First-principles data

At the PBEsol ΔSCF on r2SCAN geometries level, S on O's site next to Sr on Hf's site in monoclinic HfO2 [P21/c] (charge 0, on the O site with 3 Hf at 2.04 to 2.14 Å, atom: S with 1 O at 1.68 Å, 5 Hf at 2.42 to 3.25 Å and 1 Sr at 2.72 Å, part of the defect) (remark: such values missed their lab check, which had only other elements) shows a S 2p core-level binding energy shift relative to substitutional S on the O site in charge state 0 of 2.62 eV.